DFT results

Within AK13, AlPSi in R3m (+2.25% biaxial strain parallel to (11-20)) is found to have a calculated min. direct gap of 2.697 eV. Within HSE03, W3Mn in Cmmm (remark: doubtful) is found to have a V/N of 15.7 Å³/atom. AlZn3 in I4/mmm was studied in DFT (LDA), where its N(E) within ~0.2 eV of EF equals 0.285 states/eV per atom, its ⟨vF⟩ equals 14.18 10⁵ m/s, its directionally averaged bare plasma frequency equals 11.61 eV, its Drude ħω_p (ab-plane component) equals 11.66 eV, its ħω_p,c equals 11.51 eV and its ⟨ρλ⟩ (orientational average) equals 5.905 10⁻¹⁶ Ω m². SrCdAl4 in Cmmm was studied in DFT-PBEsol, where its V/N equals 21.8 Å³/atom. Within r2SCAN+D3(BJ)-ATM, HfS2 in P2_1/c is found to have a V/N of 19.9 Å³/atom. Within DFT-PBEsol, CaRhAl5 in P4/mmm is found to have a second-order elastic constant C33 of 162.0 GPa, a second-order elastic constant C44 of 71.76 GPa, a Poisson's ratio from the Hill-averaged bulk and shear moduli of 0.202, a longitudinal sound velocity vl (polycrystalline) of 6.851 km/s, a transverse wave speed cT in a polycrystalline solid of 4.189 km/s and a Debye temperature from elastic constants of 526.6 K. Within r2SCAN+D3(BJ), Sc2Te2S in R-3m is found to have an enthalpy of formation of -1.65 eV per atom. Ca4GeS5 in I4 was studied in DFT-PBEsol, where its enthalpy of formation equals -1.82 eV per atom. Within DFT-PBEsol, K2Pb2Se4Sr in C2/m (remark: doubtful) is found to have a hole conductivity effective mass (directional harmonic mean) of 0.859 m_e. Within DFT-PBEsol, Zn2GeSiN4 in I-4 (-2% biaxial strain in the (001) plane) is found to have a V/N of 10.5 Å³/atom. In experiments on unstrained YNbO4 (C2/c), the band gap is 4.1 eV. YNbO4 in P2/c (-1.2% uniaxial strain along [100]) was studied in HISS, where its calculated min. direct gap equals 6.279 eV, its E_strain equals 1.463 meV/atom and its stress along the uniaxial loading direction (positive for tension) equals -3.218 GPa. Within DFT-PBEsol, AuBa2N in R-3m is found to have a V/N of 27.1 Å³/atom. Within DFT-PBEsol, SSe2Sr3 in Immm (remark: without LO-TO splitting) is found to have a highest optical phonon frequency at Γ of 203 cm-1. KORb in P4/nmm was studied in SevenNet-l3i5 (machine-learned potential), where its enthalpy of formation equals -0.90 eV per atom. Within DFT-HSE06, A15 BiNb3 is found to have a N(E) within ~0.2 eV of EF of 0.203 states/eV per atom. As measured, unstrained PdP2 (C2/c) has a density of 5.638 g/cm³ (x-ray). PdP2 in C2/c (-1.6% uniaxial strain along [001]) was studied in DFT-HSE06, where its unit-cell edge length a equals 6.909 Å, its lattice parameter b equals 5.853 Å, its lattice parameter c equals 5.765 Å, its mass density equals 5.625 g/cc, its average nearest-neighbour interatomic distance equals 2.239 Å and its smallest first-neighbour distance of phosphorus equals 2.200 Å.